BEEF-vdW run on PtLa2Ge3 in Pmm2, No. 25, calcium atom occupying a lanthanum lattice site (next to 8 Ge and 4 Pt), 1 out of 8 (remark: doubtful: it includes the strain energy of another functional's geometry) finished: substitution energy = 0.77 eV
r²SCAN run on AgNiTi4 in P4/mmm, No. 123 finished: lattice constant a = 2.971 Å, lattice constant c = 10.73 Å, density = 6.279 g/cm³, mean distance to the nearest neighbour = 2.713 Å, mean distance from Ag to its 12 nearest neighbours = 2.924 Å
vdW-DF-cx run on Sn2MnO2Cl2 in C2/m, No. 12 (remark: not the ground state) finished: electron effective mass = 0.71 electron masses
r²SCAN run on Zn4CuAu2 in R-3m, No. 166, (0001) face, film thickness 6.8 Å (remark: doubtful) finished: density of states within about 0.2 eV of the Fermi level = 0.266 states/eV per atom
r²SCAN run on GaInSe3 in C2/m, No. 12, mercury atom occupying a gallium lattice site, 1 out of 6 (remark: doubtful: the moment doesn't fit the electron count, so bands are partly filled on this k-mesh) finished: net spin moment of the cell = 0.561 μB, largest spin moment on one atom = 0.114 μB
HSE12 run on Pt2Al in Pnma, Zn substituting for Al, 1 in 8 finished: density of states within about 0.4 eV of the Fermi level = 0.257 states/eV per atom
SevenNet-0 (machine-learned potential) run on Rh4IrNb5 in P4/mmm, No. 123 finished: bulk modulus = 228 GPa
r²SCAN run on AlCr2C in R3m, No. 160 finished: volume = 10.9 Å³ per atom
HSE run on GaRh2CaSi in I4mm, No. 107, (100) face, film thickness 8.2 Å (remark: doubtful: it includes the strain energy of another functional's geometry) finished: surface energy = 1.67 J/m²
DFT-LDA run on MgZr2Mo in P4/mmm, (110) surface, 9.6 Å film finished: density of states within about 0.2 eV of the Fermi level = 1.121 states/eV per atom
vdW-DF-C09 run on CaCrO3 in Pnma, (001) surface, 5.2 Å film (remark: not the ground state; doubtful: it includes the strain energy of another functional's geometry) finished: surface energy = 1.42 J/m²
HSE run on V2NbWTe8 in Pmm2 finished: calculated band gap = 0.00 eV